Ge/Si0.53125Ge0.46875 on Si0.75Ge0.25(001) / HSE06 with spin–orbit coupling / barrier height for electrons going from Ge to Si₀.₅₃₁₂₅Ge₀.₄₆₈₇₅ -0.227 eV / barrier height for holes going from Ge to Si₀.₅₃₁₂₅Ge₀.₄₆₈₇₅ 0.564 eV / calculated Eg(Ge) 0.583 eV / calculated Eg(Si₀.₅₃₁₂₅Ge₀.₄₆₈₇₅) 0.920 eV
interface of ZnTe with ZnₓMg₁₋ₓTe (x = 0.5), (001) orientation, at the in-plane lattice constant of MgSe₀.₆₈₇₅Te₀.₃₁₂₅ / HSE06 with spin–orbit coupling / barrier height for electrons going from ZnTe to Zn₀.₅Mg₀.₅Te 0.120 eV / barrier height for holes going from ZnTe to Zn₀.₅Mg₀.₅Te 0.326 eV / calculated Eg(ZnTe) 1.98 eV / calculated Eg(Zn₀.₅Mg₀.₅Te) 2.42 eV
interface of Si₁₋ₓGeₓ (x = 0.96875) with Si₀.₁₂₅Ge₀.₈₁₂₅Sn₀.₀₆₂₅, (001) orientation, at the in-plane lattice constant of Si₀.₃₇₅Ge₀.₆₂₅ / HSE06 with spin–orbit coupling / barrier height for electrons going from Si₀.₀₃₁₂₅Ge₀.₉₆₈₇₅ to Si₀.₁₂₅Ge₀.₈₁₂₅Sn₀.₀₆₂₅ -0.0278 eV / barrier height for holes going from Si₀.₀₃₁₂₅Ge₀.₉₆₈₇₅ to Si₀.₁₂₅Ge₀.₈₁₂₅Sn₀.₀₆₂₅ -0.0279 eV / calculated Eg(Si₀.₀₃₁₂₅Ge₀.₉₆₈₇₅) 0.729 eV / calculated Eg(Si₀.₁₂₅Ge₀.₈₁₂₅Sn₀.₀₆₂₅) 0.673 eV
Zn0.25Cd0.75Se/MgSe on Zn0.25Cd0.75Se(001) / HSE06 with spin–orbit coupling / barrier height for electrons going from Zn₀.₂₅Cd₀.₇₅Se to MgSe 1.12 eV / barrier height for holes going from Zn₀.₂₅Cd₀.₇₅Se to MgSe 0.809 eV / calculated Eg(Zn₀.₂₅Cd₀.₇₅Se) 1.54 eV / calculated Eg(MgSe) 3.47 eV